First-principles data

r2SCAN run on La₅Ir₂Sn in Fmmm, no. 69 finished: lattice constant a = 11.50 Å, lattice constant b = 11.50 Å, lattice constant c = 14.18 Å
r2SCAN run on Hf2Zr2P3O in Cmmm finished: lattice constant a = 7.193 Å, lattice constant b = 10.21 Å, lattice constant c = 3.609 Å, density = 8.122 g/cm³, mean distance to the nearest neighbour = 2.499 Å, mean distance from Zr to its 6 nearest neighbours = 2.553 Å